With RPBE ΔSCF on r2SCAN+rVV10 geometries, we obtain for a surface Mo atom (bonded to 10 Mo, and to 2 C of the adsorbate; level with the adsorbate-free surface's top heavy atom; one of 2 alike) beside intact adsorbed pyrrole on uncovered (110) face of molybdenum (coverage 0.89 × 10¹⁴ cm⁻²) (remark: its lab check passed, but had no case like this) a Mo 3d5/2 core-level binding energy relative to EF (calibrated against one experimental peak) of 227.56 eV and a ΔBE(Mo 3d5/2) vs. the substrate peak of -0.34 eV. Calculations on a Mo atom (in F5Mo; bonded to 5 F, and to 2 O of the surface) of reacted MoF6 (split into F5Mo (on Hf and O) and F (on Hf)) on clean (-111) face of HfO2 in the monoclinic phase (coverage 0.76 × 10¹⁴ cm⁻²) with PBEsol ΔSCF on r2SCAN+rVV10 geometries (remark: its lab check passed, but had no case like this; its calibration, in a metal, may not carry over; other products may be lower; less sure, as electrons probably drifted into a level that the hole pulls down; functionals disagree widely; less sure for a transition metal in a compound) yield a Mo 3d5/2 BE (vs. E_vac of the adsorbate-free surface, one-point calibration to experiment) of 239.08 eV. Calculations on a Mo atom (in ClMoO2; bonded to 2 O and Cl, and to 2 O of the surface) of the adsorbed product of the step MoO2Cl2 → MoO2Cl* + Cl* on clean h-La2O3(0001) surface (coverage 0.83 × 10¹⁴ cm⁻²) with r2SCAN ΔSCF on r2SCAN+rVV10 geometries (remark: its lab check passed, but had no case like this; its calibration, in a metal, may not carry over; the product may have lower forms; a little less sure, as it converged slowly; functionals disagree widely; less sure for a transition metal in a compound) yield a Mo 3d5/2 BE (vs. E_vac of the adsorbate-free surface, one-point calibration to experiment) of 236.16 eV.